Hf2SnSe4Te2 in P3m1, no. 156, Bi_{Hf} (next to 6 Se), 1/8 substitution / rVV10 / mean density of states in a window of roughly ±0.4 eV centred on E_F: 0.333 states/eV per atom
IrInO4 in P2_1/c, no. 14, neutral Li_{i}, 24-atom supercell / MS0 / mean density of states in a window of roughly ±0.4 eV centred on E_F: 0.436 states/eV per atom
Hf2Ti2S5Se3 in Pm, no. 6, Bi_{Se} (site 1 of 3), 1/6 substitution / rVV10 / mean density of states in a window of roughly ±0.4 eV centred on E_F: 0.372 states/eV per atom
MnTa2S4Se2 in P3m1, no. 156 / r2SCAN meta-GGA (remark: not the ground state) / mean density of states in a window of roughly ±0.4 eV centred on E_F: 0.416 states/eV per atom / spin polarization ratio near the Fermi energy: -0.49 % / maximum site-projected spin moment: 3.359 Bohr magnetons
Cu3AsS4 in I-42m, no. 121, Ni_{As}, 1/5 substitution / GGA-PBEsol / mean density of states in a window of roughly ±0.4 eV centred on E_F: 0.373 states/eV per atom
ZrPtSe2Te2 in P3m1, no. 156, Cl_{Se} (next to 3 Zr), 1/8 substitution / HSE06+D3(BJ) / mean density of states in a window of roughly ±0.4 eV centred on E_F: 0.209 states/eV per atom
HfPt4Se10 in P-3m1, no. 164 / r²SCAN+D3(BJ)-ATM / mean density of states in a window of roughly ±0.4 eV centred on E_F: 0.127 states/eV per atom
PdAl2 in Fm-3m, no. 225, Fe_{Pd}, 1/16 substitution / OFR2 / mean density of states in a window of roughly ±0.4 eV centred on E_F: 0.405 states/eV per atom
Zr3Se4Te2, S_{Te} in a sheet, with 16.7% sulfur / GGA-PBEsol / mean density of states in a window of roughly ±0.4 eV centred on E_F: 0.193 states/eV per atom
Ge3Si7C2 in Cm, no. 8, neutral V_{Si} (site 4 of 7), 36-atom supercell / HSE06 hybrid DFT / mean density of states in a window of roughly ±0.4 eV centred on E_F: 0.141 states/eV per atom
Rh3Cu in I4/mmm, no. 139, Ag_{Cu}, with 25% silver / HSE06 hybrid DFT / mean density of states in a window of roughly ±0.4 eV centred on E_F: 0.936 states/eV per atom
TiNb5 in C2/m, no. 12, W_{Ti}, 1/4 substitution / DFT-LDA / mean density of states in a window of roughly ±0.4 eV centred on E_F: 1.419 states/eV per atom